{"formula": "α-cristobalite SiO₂(101) with 4.9 Si-CH₃ per nm² and adsorbed XeF₂", "case": "coverage 0.61 per nm², reacted: split into XeCH3F (with CH3 from the surface, unbound) and F (on Si), 1 Xe-F bond opened", "xc": "RPBE-D3//r2SCAN+rVV10", "remark": "not checked against measurements; other products may be lower", "energy change on reactive adsorption of the gas-phase molecule (negative if exothermic) [eV]": -1.98}
{"formula": "HBr adsorbed on NH₂/NH₃-terminated AlN(0001), 3 NH₂ and 1 NH₃ per 4 top Al atoms", "case": "coverage 1.00 per nm², reacted: split into Br (unbound) and H (on N), 1 Br-H bond opened", "xc": "ωB97M-V//r2SCAN+rVV10", "remark": "not checked against measurements; the slab has an unscreened polarization field; other products may be lower", "energy change on reactive adsorption of the gas-phase molecule (negative if exothermic) [eV]": -1.25}
{"formula": "HBr on the bare In₀.₅Ga₀.₅As(110) surface", "case": "coverage 0.69 per nm², reacted: split into Br (on In) and H (on As), 1 Br-H bond opened", "xc": "rev-vdW-DF2//r2SCAN+rVV10", "remark": "the same calculation in r2SCAN+rVV10 missed its lab check; the alloy is an ordered stand-in; other products may be lower", "energy change on reactive adsorption of the gas-phase molecule (negative if exothermic) [eV]": -1.17}
{"formula": "HfCl₄ on the unhydroxylated, clean rutile SnO₂(110) slab", "case": "coverage 0.78 per nm², reacted: split into HfCl3 (on O and Sn) and Cl (on Sn), 1 Hf-Cl bond opened", "xc": "r2SCAN+rVV10", "remark": "not checked against measurements; depends on the slab's thickness; other products may be lower", "energy change on reactive adsorption of the gas-phase molecule (negative if exothermic) [eV]": -4.23}